Calculations on the reaction HfCp(NMe2)3 → Hf(C5H5)(NMe2)2* + NMe2* (with further changes of bonds; HfCp(NMe2)3 = (cyclopentadienyl)tris(dimethylamido)hafnium) on Cu2O(100) with 5.6 bridging OH per 100 Å² (model for the native oxide on copper) (1.43 nm² of surface per supercell) with r2SCAN+rVV10 (remark: not checked against measurements; other bonds change too) yield a reaction energy with the products still adsorbed, referenced to the separated reactants of -2.04 eV.
With one-shot HSE06 on r2SCAN+rVV10 orbitals and geometries, we obtain for a Pca2_1 ZrO2 (010) slab in vacuum (3 cation layers) (bulk P ∥ c, clean slab) (remark: not checked against measurements) a polymorph energy of the bulk from which the slab was cut, measured from the monoclinic (P21/c) bulk of 62.4 meV per cation.
Calculations on Cu(111): cyclo[CH(O)CH2CHCHCHCHCH2CH]* → cyclo[C(O)CH2CHCHCHCHCH2CH]* + H* with harmonic transition-state theory on rev-vdW-DF2 (remark: this method missed its lab check on barriers) yield a log10 k_fwd (s⁻¹) at 200 °C of 6.9, a log10 k_fwd (s⁻¹) at 300 °C of 8.2, a log10 k_fwd (s⁻¹) at 400 °C of 9.1 and a log10 of the reverse rate constant in s⁻¹ at 300 °C, per site at unit coverages of 3.5.
Calculations on the process H2O + Ti(OH)2(OOH)(NHTi(OH)3) → Ti(OH)3(OOH) + Ti(OH)3(NH2) in the aqueous phase (solutes in molecular (undissociated) form, 1 M in pure water, implicit solvation only) with DLPNO-CCSD(T)/CBS//B3LYP-D4 plus ωB97M-V/SMD solvation (remark: checked against only a few measurements) yield a G(products) − G(reactants) at 25 °C of -53.8 kJ/mol.
With DFT-HSE06, we obtain for a vacancy on the nitrogen sublattice in sinoite (disilicon dinitride oxide) (charge -2, spin 1/2, about C1 symmetry, nucleus: Si with 1 O at 1.72 Å, 2 N at 1.88 to 1.98 Å and 2 Si at 2.36 to 2.37 Å, with the most spin) (remark: the isotropic part lacks core polarization) an isotropic ²⁹Si hyperfine parameter A_iso of -432 MHz and a silicon-29 dipolar hyperfine coupling constant (A∥ − A_iso)/2 of -23.6 MHz.
Calculations on F on O's site in amorphous InGaZnO4 (cooled at 270 K/ps) (at an O site originally bonded to Ga at 1.90 Å, Zn at 1.98 Å, Zn at 2.05 Å, In at 2.19 Å, Fermi level at the conduction band minimum, against ½F2 and ½O2) with DFT-r2SCAN (remark: a learned potential made the glass; not checked against measurements; one site in one model; in a larger cell the conduction band may take its electrons; includes a lasting rearrangement of the glass) yield a charged-state formation energy (q = -1) of 0.68 eV.
With optB88-vdW//rev-vdW-DF2, we obtain for the (101) surface plane of diplatinum silicide in I4/mmm (outer planes as cut: Pt/Pt/Si/Pt at depths of 0.0/1.7/2.5/3.3 Å, axes: 4.0 × 4.0 × 6.0 Å) (remark: not checked against measurements) an E_surf (at mid-range chemical potentials) of 2.50 J/m2.
Calculations on the gas-phase dissociation ZrHCl → ZrCl + H with r2SCAN-D4//ωB97X-D3(BJ) (remark: not checked against measurements; a ground state's spin is unsure) yield a BDE at 0 K of 2.97 eV.
Calculations on the etch step (*O)3Si(OH) + H2O(g) + NH3(g) → (*O)2Si(OH)2 + *OH + NH3(g) (H2O breaking the Si-O back bond, with NH3 as the proton's relay) on α-cristobalite SiO2 cut along the (101) plane and hydroxylated to 4.9 Q³ Si–OH groups per nm² (simulation box with 1.63 nm² in-plane area) with transition-state theory on HSE06-D3(BJ)//r2SCAN+rVV10 with a ωB97M-V cluster correction (remark: r2SCAN+rVV10 missed its lab check on barriers; the products lie above the transition state) yield a log10(k/s⁻¹) for barrier crossing from the adsorbed state at 25 °C of -7.3, a log10(k/s⁻¹) for barrier crossing from the adsorbed state at 250 °C of 0.6 and a log10(k/s⁻¹) for barrier crossing from the adsorbed state at 600 °C of 4.8.
With HSE06 on r2SCAN+rVV10 geometries, we obtain for neodymium-doped GaN, rocksalt phase, doping level 4.17% of cation sites (σ = 0, single SQS configuration, Ga46Nd2N48) (remark: the same calculation in r2SCAN+rVV10 missed its lab check) a relative energy with respect to the wurtzite phase of 910.5 meV per formula unit.
Calculations on the reaction Si-O + NH3 → Si-NH2 + H-O of one molecule with one Si-O bond in phosphosilicate glass (PSG) with P:Si = 1:8 (Si32P4O74 model) (at one 1.65 Å bond picked for a low transition state, with the attacked Si bonded to 4 O, and the leaving O to 1 P and 1 Si at an angle of 153° to the bond, before the molecule comes) with r2SCAN+rVV10 (remark: the glass is a bond-switching model) yield a Bader effective charge of the Si being attacked of 3.27 e and a Bader charge on the leaving O atom of -1.61 e.
Calculations on a single gas-phase pair of neutral Rb and Cd atoms (lowest state found, V(r)/(Z_1Z_2e²/4πε_0r)) with scalar-relativistic r2SCAN (remark: not checked against measurements) yield a V(r)/[Z₁Z₂e²/(4πε₀r)] at a separation of 0.7 Å of 0.0245, a V(r)/[Z₁Z₂e²/(4πε₀r)] at a separation of 0.8 Å of 0.0171, a V(r)/[Z₁Z₂e²/(4πε₀r)] at a separation of 0.9 Å of 0.0118, a V(r)/[Z₁Z₂e²/(4πε₀r)] at a separation of 1 Å of 0.00821, a V(r)/[Z₁Z₂e²/(4πε₀r)] at a separation of 1.1 Å of 0.00586 and a V(r)/[Z₁Z₂e²/(4πε₀r)] at a separation of 1.2 Å of 0.00426.